ordered Hf0.5Zr0.5O2 in No. 7, defect pair of an Al substitutional on Zr and an Y substitutional on Hf, polar orthorhombic phase, Hf and Zr in alternate (001) planes, charge -2, atom: Y with 7 O at 2.14 to 2.41 Å, part of the defect by r²SCAN ΔSCF (remark: such values missed their lab check, which had only other elements) → core-level Y 3d binding-energy shift (relative to Y on Hf's site at charge -1) -0.04 eV, initial-state part of the Y 3d shift (relative to Y on Hf's site at charge -1) -0.03 eV, final-state (screening) part of the Y 3d shift (relative to Y on Hf's site at charge -1) -0.01 eV
cubic yttrium(III) oxide in No. 206, defect pair of a Ge substitutional on Y and an O monovacancy, charge +3, on the Y site with 6 O at 2.25 to 2.33 Å, atom: Y with 5 O at 2.12 to 2.43 Å, 2.5 Å from the defect by PBEsol ΔSCF on r²SCAN geometries (remark: such values missed their lab check, which had only other elements) → core-level Y 3d binding-energy shift (relative to the same site in the perfect crystal) 1.10 eV, core-level Y 3d binding-energy shift (relative to the mean over Y's sites in the perfect crystal) 1.18 eV
wurtzite aluminium nitride, defect pair of an Y substitutional on Al and the N self-interstitial, charge -1, atom: Y with 6 N at 2.18 to 2.83 Å, part of the defect by r²SCAN ΔSCF (remark: such values missed their lab check, which had only other elements) → core-level Y 3d binding-energy shift (relative to Y on Al's site at charge 0) -1.29 eV, initial-state part of the Y 3d shift (relative to Y on Al's site at charge 0) -1.23 eV, final-state (screening) part of the Y 3d shift (relative to Y on Al's site at charge 0) -0.06 eV